1. silanol-terminated SiO₂(101) in the α-cristobalite structure, αOH = 4.9 OH/nm² (single silanols only), reaction O-HfI3* + NH3 → O-HfI2(NH2)* + HI (co-reactant's ligand exchange; following O-H* + HfI4 → O-HfI3* + HI; the grafted Hf is bonded to one O and one OH of the surface), 1.63 nm² simulation cell: ωB97M-V//r²SCAN+rVV10 (remark: r2SCAN+rVV10 missed its lab check on barriers; a lower path may exist) activation energy with respect to the adsorbed reactant 2.07 eV, ΔETS with reactants at infinite separation as reference 0.82 eV, barrier for the back reaction of the adsorbed products 0.44 eV, Ea,overall incl. desorption (largest energy increase from any state to a later one) 2.09 eV
2. Si(100)-(2×1):H with one H per dimer atom, reaction Si-H* + RuCpEt(CO)2 → Si-Et* + RuH(C5H5)(CO)2 (RuCpEt(CO)2 = dicarbonyl(cyclopentadienyl)(ethyl)ruthenium), 1.18 nm² periodic slab model: optB88-vdW//r²SCAN+rVV10 (remark: r2SCAN+rVV10 missed its lab check on barriers; a lower path may exist) energy barrier with respect to the adsorbed state 2.05 eV, ΔE‡ relative to the separated reactants 1.37 eV
3. (0001) surface of β-Si₃N₄ with 6.0 NH₂ nm⁻² and 6.0 NH nm⁻², etch step (*N)Si(OH)3 + HCOOH(g) → *NH + Si(OCHO)(OH)3(g) (HCOOH breaking the last Si-N back bond; once the site has reacted with 2 H2O), in-plane supercell area: 1.50 nm2: ωB97M-V//r²SCAN+rVV10 with a CCSD(T) cluster correction (remark: r2SCAN+rVV10 missed its lab check on barriers) reaction barrier with respect to the adsorbed reactant 1.62 eV, saddle-point energy relative to the separated reactants 0.82 eV, ETS − E_products(ads) 1.95 eV
4. Ge(111) with a single hydrogen atom chemisorbed on each first-layer germanium atom, etch step (*Ge)3GeF + HF(g) + HF(g) → (*Ge)2GeF2 + *GeH + HF(g) (HF breaking the Ge-Ge back bond, with a second HF as the proton's relay), lateral cell size: 1.25 nm²: r²SCAN+rVV10 (remark: this method missed its lab check on barriers) reaction barrier measured from the adsorbed initial state 2.17 eV, saddle-point energy relative to the separated-reactant asymptote 1.23 eV, transition-state energy relative to the adsorbed products 1.41 eV
5. hydroxylated monoclinic HfO₂(001) surface with a bridging OH density of 7.6 nm⁻², reaction O-Hf(NMe2)3* + H2O → O-Hf(NMe2)2(OH)* + HNMe2 (co-reactant's ligand exchange; following O-H* + Hf(NMe2)4 → O-Hf(NMe2)3* + HNMe2; the grafted Hf is bonded to two O and one OH of the surface), 1.06 nm² simulation cell: rev-vdW-DF2//r²SCAN+rVV10 (remark: r2SCAN+rVV10 missed its lab check on barriers) activation barrier relative to an intermediate 0.24 eV, ΔETS with reactants at infinite separation as reference -0.82 eV, reverse activation barrier with an intermediate as starting state 0.43 eV, Ea,overall incl. desorption (largest energy increase from any state to a later one) 0.91 eV